Simulation summary

the aqueous cleavage of the Ge-H bond of GeH(SiH3)(OH)-H (a cluster model of SiGe) by HF2⁻, 3 further explicit waters, etchant at 1 mol/L, associative path
functional: DLPNO-CCSD(T)/CBS//B3LYP-D4 plus ωB97M-V/SMD solvation
remark: this method missed its lab check; the change with temperature is unreliable; ωB97M-V's barriers for Ge and SiGe are far above those from measured etch rates
common logarithm of the transition-state theory (TST) rate per bond per second in 1 molar etchant at 80 °C: -8.3

aqueous cleavage of the Si-O bond of Si(CH3)3-OSi(OH)3 (a cluster model of a silylated oxide or low-k film) by water (helped by H2SO4), direct reaction with 1 M pre-associated etchant without forming an adduct, 3 extra explicit solvent waters
functional: r²SCAN-D4/SMD//B3LYP-D4
remark: this method missed its lab check; the change with temperature is unreliable
log10 of the Eyring rate constant per bond (s⁻¹) at 80 °C and 1 M preassociated etchant: -2.0
log10 of the Eyring rate constant per bond (s⁻¹) at 160 °C and 1 M preassociated etchant: -1.0

aqueous silicon–hydrogen bond oxidation in the SiH(GeH₃)₂–H cluster model of SiGe with H₂O₂ as the oxidant, microsolvated by 3 additional H2O, c(etchant) = 1 mol/L, oxidation in multiple steps
functional: LC-ωPBE-D3(BJ)/SMD//B3LYP-D4
remark: this method missed its lab check; the change with temperature is unreliable
common logarithm of the transition-state theory (TST) rate per bond per second in 1 molar etchant at 80 °C: -13.1

aqueous cleavage of the Si-O bond of SiF3-OB(OH)3⁻ (a cluster model of borosilicate glass) by F⁻, associative pathway, 3 additional explicit waters, etchant concentration 1 mol/L
functional: r²SCAN-D4/SMD//B3LYP-D4
remark: this method missed its lab check; the change with temperature is unreliable; continuum solvation is poor at so high a charge
common logarithm of the transition-state theory (TST) rate per bond per second in 1 molar etchant at 80 °C: 6.0

Ge-O bond-breaking step in wet etching of GeO₂ (modeled by the GeCl₂(OH)-OGeH₃ cluster) by liquid water, 3 additional explicit water molecules, pure water, associative mechanism
functional: PBE0-D3(BJ)/SMD//B3LYP-D4
remark: this method missed its lab check; the change with temperature is unreliable
log10 of the per-bond transition state theory rate in s⁻¹ at 80 °C in pure H2O: 6.7
log10 of the per-bond transition state theory rate in s⁻¹ at 160 °C in pure H2O: 6.3

acid-promoted hydrolysis of the Ta–N linkage in TaO(OH)₂-NHTaO(OH)₂, a molecular model of surface-oxidised tantalum nitride, by H₃O⁺ in the aqueous phase, hydrolysis reaction, 3 additional explicit waters, etchant concentration 1 mol/L
functional: ωB97M-V/C-PCM//B3LYP-D4
remark: this method missed its lab check; the change with temperature is unreliable; the metal has fewer neighbors than in many solids, so may react far more easily than its film; the metal may hold too few waters; ωB97M-V's barriers on metals are below measured ones; forms with a further bridge, which can be much lower, were left out
common logarithm of the transition-state theory (TST) rate per bond per second in 1 molar etchant at 80 °C: 5.5
common logarithm of the transition-state theory (TST) rate per bond per second in 1 molar etchant at 160 °C: 6.9

SiH(GeH₃)₂-H + H2O (aqueous Si-H cleavage, SiGe cluster model), 3 additional explicit water molecules, pure water, direct pathway without an adduct
functional: LC-ωPBE-D3(BJ)/SMD//B3LYP-D4
remark: this method missed its lab check; the change with temperature is unreliable
log10 of the per-bond transition state theory rate in s⁻¹ at 80 °C in pure H2O: -8.0
log10 of the per-bond transition state theory rate in s⁻¹ at 160 °C in pure H2O: -5.7

Si-N bond scission by aqueous HF in Si(NHSiH₃)(OH)₂-NHSiH₃ (a model cluster for Si3N4), associative pathway, 3 additional explicit waters, etchant concentration 1 mol/L
functional: r²SCAN-D4/SMD//B3LYP-D4
remark: this method missed its lab check; the change with temperature is unreliable; another path, with a much lower barrier, may be taken instead; ωB97M-V's Si-N barriers are far below those from measured etch rates
common logarithm of the transition-state theory (TST) rate per bond per second in 1 molar etchant at 80 °C: 4.1

H₃PO₄ attack on a Hf(OH)₂F-OHf(OH)₃ cluster representing HfO₂ with Hf–O bond rupture in aqueous medium, 3 extra explicit H2O, [etchant] = 1 M, incoming ligand coordinates to the metal first
functional: LC-ωPBE-D3(BJ)/SMD//B3LYP-D4
remark: this method missed its lab check; the change with temperature is unreliable; the metal has fewer neighbors than in many solids, so may react far more easily than its film; the metal may hold too few waters; ωB97M-V's barriers on metals are below measured ones; forms with a further bridge, which can be much lower, were left out
common logarithm of the transition-state theory (TST) rate per bond per second in 1 molar etchant at 80 °C: 2.2
common logarithm of the transition-state theory (TST) rate per bond per second in 1 molar etchant at 160 °C: 4.3

the aqueous cleavage of the Ge-F bond of Ge(OH)3-F by water, 3 further explicit waters, in pure water, associative path
functional: r²SCAN-D4/SMD//B3LYP-D4
remark: this method missed its lab check; the change with temperature is unreliable
log10 of the per-bond transition state theory rate in s⁻¹ at 80 °C in pure H2O: 7.2
log10 of the per-bond transition state theory rate in s⁻¹ at 160 °C in pure H2O: 6.7

the aqueous cleavage of the B-O bond of B(OH)F-OSi(OH)3 (a cluster model of borosilicate glass) by acid hydrolysis with H3O⁺, 3 further explicit waters, etchant at 1 mol/L, associative path
functional: PBE0-D3(BJ)/SMD//B3LYP-D4
remark: this method missed its lab check; the change with temperature is unreliable; probably too high, as the hydronium must stay beside the bond
common logarithm of the transition-state theory (TST) rate per bond per second in 1 molar etchant at 80 °C: 2.7
common logarithm of the transition-state theory (TST) rate per bond per second in 1 molar etchant at 160 °C: 2.5

aqueous Si–Si hydrolysis of the silicon model cluster Si(OH)₃–SiH₃, 1 further explicit water, in pure water, associative path
functional: DLPNO-CCSD(T)/CBS//B3LYP-D4 plus ωB97M-V/SMD solvation
remark: this method missed its lab check; the change with temperature is unreliable
log10 of the per-bond transition state theory rate in s⁻¹ at 80 °C in pure H2O: -7.2
log10 of the per-bond transition state theory rate in s⁻¹ at 160 °C in pure H2O: -4.7

H₃O⁺-promoted hydrolysis of the Si–N bond of the Si3N4 model cluster Si(NHSiH₃)₂(NH₂)-NH₂ in water, associative pathway, 3 additional explicit waters, etchant concentration 1 mol/L
functional: PBE0-D3(BJ)/SMD//B3LYP-D4
remark: this method missed its lab check; the change with temperature is unreliable; the vibrations don't confirm a saddle; ωB97M-V's Si-N barriers are far below those from measured etch rates
common logarithm of the transition-state theory (TST) rate per bond per second in 1 molar etchant at 80 °C: 8.2
common logarithm of the transition-state theory (TST) rate per bond per second in 1 molar etchant at 160 °C: 8.9

splitting of the silicon model compound Si(SiH₃)(OH)F-SiH₃ at the Si-Si bond by the OH⁻ anion in water, associative pathway, 3 additional explicit waters, etchant concentration 1 mol/L
functional: DLPNO-CCSD(T)/CBS//B3LYP-D4 plus ωB97M-V/SMD solvation
remark: this method missed its lab check; the change with temperature is unreliable
common logarithm of the transition-state theory (TST) rate per bond per second in 1 molar etchant at 80 °C: 4.8

the aqueous cleavage of the Si-Si bond of SiH(OH)-SiH2 in the ring SiH(OH)(SiH2)3 (a cluster model of amorphous silicon) by HF, 3 further explicit waters, etchant at 1 mol/L, associative path
functional: ωB97M-V/C-PCM//B3LYP-D4
remark: this method missed its lab check; the change with temperature is unreliable
common logarithm of the transition-state theory (TST) rate per bond per second in 1 molar etchant at 80 °C: 2.4

H₂SO₄-induced B–O bond rupture in aqueous solution for the borosilicate glass model B(OH)₂-OSi(OH)₃, with 3 extra water molecules treated explicitly, 1 mol L⁻¹ preassembled etchant, via an associative pathway
functional: PBE0-D3(BJ)/SMD//B3LYP-D4
remark: this method missed its lab check; the change with temperature is unreliable
log10 of the Eyring rate constant per bond (s⁻¹) at 80 °C and 1 M preassociated etchant: 2.2
log10 of the Eyring rate constant per bond (s⁻¹) at 160 °C and 1 M preassociated etchant: 2.3

F⁻-assisted aqueous reaction Si(OH)₃-N(SiH₃)₂ + H2O (Si–N cleavage, silicon nitride cluster model), 1 M etchant, +3 explicit H2O, direct reaction, no adduct formed
functional: ωB97M-V/C-PCM//B3LYP-D4
remark: this method missed its lab check; the change with temperature is unreliable; ωB97M-V's Si-N barriers are far below those from measured etch rates
common logarithm of the transition-state theory (TST) rate per bond per second in 1 molar etchant at 80 °C: -2.6

HF attack on a Si(OH)₃-OSi(OSiH₃)₃ cluster representing SiO₂ with Si–O bond rupture in aqueous medium, associative pathway, 3 additional explicit waters, etchant concentration 1 mol/L
functional: LC-ωPBE-D3(BJ)/SMD//B3LYP-D4
remark: this method missed its lab check; the change with temperature is unreliable
common logarithm of the transition-state theory (TST) rate per bond per second in 1 molar etchant at 80 °C: 1.8

aqueous Ge–O cleavage of GeH₃-OH by the HF/H₃O⁺ pair, with 3 extra water molecules treated explicitly, 1 mol L⁻¹ preassembled etchant, via an associative pathway
functional: LC-ωPBE-D3(BJ)/SMD//B3LYP-D4
remark: this method missed its lab check; the change with temperature is unreliable; rough, as its top isn't a saddle
log10 of the Eyring rate constant per bond (s⁻¹) at 80 °C and 1 M preassociated etchant: 9.1

the aqueous cleavage of the Si-O bond of Si(CH3)2F-OSiH3 (a cluster model of a low-k organosilicate) by HF, 3 further explicit waters, etchant at 1 mol/L, associative path
functional: ωB97M-V/C-PCM//B3LYP-D4
remark: this method missed its lab check; the change with temperature is unreliable
common logarithm of the transition-state theory (TST) rate per bond per second in 1 molar etchant at 80 °C: -0.2

aqueous cleavage of the Si-O bond of Si(OSi(OH)3)2F-OSi(OH)3 (a cluster model of SiO2) by HF, associative pathway, 3 additional explicit waters, etchant concentration 1 mol/L
functional: PBE0-D3(BJ)/SMD//B3LYP-D4
remark: this method missed its lab check; the change with temperature is unreliable
common logarithm of the transition-state theory (TST) rate per bond per second in 1 molar etchant at 80 °C: 3.2

the aqueous cleavage of the Si-C bond of Si(OH)3-CH2Si(OH)3 (a cluster model of SiC or SiCO) by OH⁻, 3 further explicit waters, etchant at 1 mol/L, associative path
functional: LC-ωPBE-D3(BJ)/SMD//B3LYP-D4
remark: this method missed its lab check; the change with temperature is unreliable
common logarithm of the transition-state theory (TST) rate per bond per second in 1 molar etchant at 80 °C: -4.8

the aqueous oxidation of the Si-Si bond of Si(OH)3-SiH3 (a cluster model of silicon) by H2O2 with HF, 3 further explicit waters, etchant at 1 mol/L, its parts already together, multistep oxidation
functional: ωB97M-V/C-PCM//B3LYP-D4
remark: this method missed its lab check; the change with temperature is unreliable
log10 of the Eyring rate constant per bond (s⁻¹) at 80 °C and 1 M preassociated etchant: -3.3

the aqueous cleavage of the Si-Si bond of SiF3-Si(SiH3)3 (a cluster model of silicon) by water, 3 further explicit waters, in pure water, associative path
functional: r²SCAN-D4/SMD//B3LYP-D4
remark: this method missed its lab check; the change with temperature is unreliable
log10 of the per-bond transition state theory rate in s⁻¹ at 80 °C in pure H2O: 2.4
log10 of the per-bond transition state theory rate in s⁻¹ at 160 °C in pure H2O: 2.7

aqueous cleavage of the Si-O bond of SiF-O at a corner of the cage Si4O6, whose other corners bear H (a cluster model of SiO2) by acid hydrolysis with H3O⁺, associative pathway, 3 additional explicit waters, etchant concentration 1 mol/L
functional: LC-ωPBE-D3(BJ)/SMD//B3LYP-D4
remark: this method missed its lab check; the change with temperature is unreliable; probably too high, as the hydronium must stay beside the bond
common logarithm of the transition-state theory (TST) rate per bond per second in 1 molar etchant at 80 °C: 1.7
common logarithm of the transition-state theory (TST) rate per bond per second in 1 molar etchant at 160 °C: 1.9

NH₃ attack on a Zr(OH)₃-OZr(OH)₃ cluster representing ZrO₂ with Zr–O bond rupture in aqueous medium, 3 extra explicit H2O, [etchant] = 1 M, incoming ligand coordinates to the metal first
functional: PBE0-D3(BJ)/SMD//B3LYP-D4
remark: this method missed its lab check; the change with temperature is unreliable; the metal has fewer neighbors than in many solids, so may react far more easily than its film; the metal may hold too few waters; ωB97M-V's barriers on metals are below measured ones; forms with a further bridge, which can be much lower, were left out
common logarithm of the transition-state theory (TST) rate per bond per second in 1 molar etchant at 80 °C: 4.1

aqueous Si–O cleavage of Si(OH)₃-OH by the H₃PO₄/H₃O⁺ pair, with 3 extra water molecules treated explicitly, 1 mol L⁻¹ preassembled etchant, via an associative pathway
functional: PBE0-D3(BJ)/SMD//B3LYP-D4
remark: this method missed its lab check; the change with temperature is unreliable
log10 of the Eyring rate constant per bond (s⁻¹) at 80 °C and 1 M preassociated etchant: 4.2
log10 of the Eyring rate constant per bond (s⁻¹) at 160 °C and 1 M preassociated etchant: 4.0

H₃PO₄ attack on a Si(OSiH₃)₂(OH)-OSiH₃ cluster representing SiO₂ with Si–O bond rupture in aqueous medium, associative pathway, 3 additional explicit waters, etchant concentration 1 mol/L
functional: LC-ωPBE-D3(BJ)/SMD//B3LYP-D4
remark: this method missed its lab check; the change with temperature is unreliable
common logarithm of the transition-state theory (TST) rate per bond per second in 1 molar etchant at 80 °C: -0.1
common logarithm of the transition-state theory (TST) rate per bond per second in 1 molar etchant at 160 °C: 0.2

breaking of the Si-O bond in a cluster model of SiO₂, SiF₃-OSi(OSiH₃)₃, on reaction with F⁻ in the aqueous phase, associative pathway, 3 additional explicit waters, etchant concentration 1 mol/L
functional: ωB97M-V/C-PCM//B3LYP-D4
remark: this method missed its lab check; the change with temperature is unreliable
common logarithm of the transition-state theory (TST) rate per bond per second in 1 molar etchant at 80 °C: 6.3

H₃PO₄-mediated aqueous-phase hydrolysis of the Si–N linkage in SiH-NH at one vertex of a cage-like silicon nitride cluster, Si₄(NH)₆, carrying H at its other vertices, associative pathway, 3 additional explicit waters, etchant concentration 1 mol/L
functional: ωB97M-V/C-PCM//B3LYP-D4
remark: this method missed its lab check; the change with temperature is unreliable; rough, as its top isn't a saddle; ωB97M-V's Si-N barriers are far below those from measured etch rates
common logarithm of the transition-state theory (TST) rate per bond per second in 1 molar etchant at 80 °C: 7.7
common logarithm of the transition-state theory (TST) rate per bond per second in 1 molar etchant at 160 °C: 7.0

aqueous cleavage of the B-O bond of [B(OH)2F-OSiH3]⁻ (a cluster model of borosilicate glass) by water, 3 further explicit waters, in pure water, dissociative path
functional: PBE0-D3(BJ)/SMD//B3LYP-D4
remark: this method missed its lab check; the change with temperature is unreliable
log10 of the per-bond transition state theory rate in s⁻¹ at 80 °C in pure H2O: 2.9
log10 of the per-bond transition state theory rate in s⁻¹ at 160 °C in pure H2O: 3.3

NH₃ attack on a Si(GeH₃)(OH)₂-GeH₃ cluster representing SiGe with Si–Ge bond rupture in aqueous medium, associative pathway, 3 additional explicit waters, etchant concentration 1 mol/L
functional: ωB97M-V/C-PCM//B3LYP-D4
remark: this method missed its lab check; the change with temperature is unreliable; ωB97M-V's barriers for Ge and SiGe are far above those from measured etch rates
common logarithm of the transition-state theory (TST) rate per bond per second in 1 molar etchant at 80 °C: 0.6